{"formula": "cubic Ce3Pd3Bi4", "sg": "#220", "xc": "r2SCAN", "site-resolved spin magnetic moment of Ce [Bohr magnetons]": 0.91}
{"formula": "Tl4Ta2S11", "sg": "P-1", "xc": "r2SCANh", "E_f [eV atom⁻¹]": -0.7}
{"formula": "CeB6", "sg": "Pm-3m", "xc": "PBE0", "site-resolved spin magnetic moment of Ce [Bohr magnetons]": 0.98, "measured": "ordered moment 0.7 μB (CaB6 type, for Ce, 1.3 K)"}
{"formula": "InAlP2", "sg": "I-42d", "xc": "r2SCAN", "crystal cohesive energy [eV atom⁻¹]": 3.76}